* hydroxylated monoclinic HfO2(-111) surface with 2.3 terminal and 2.3 bridging OH groups per nm², reaction O-H* + MoO2Cl2 → O-MoO2Cl* + HCl at a full inhibitor layer of butanethiol (bound by BuSH + OH* → C4H9S* + H2O; 3.8 per nm²), less one molecule per cell,, 1.31 nm² supercell: optB88-vdW//r2SCAN+rVV10 (remark: not checked against measurements; from a constrained structure, not a true saddle) ΔETS (vs. separated reactants) -0.81 eV, energy barrier with respect to the adsorbed state 1.05 eV, ETS(inhibited) − ETS(uninhibited), each at its best site 0.87 eV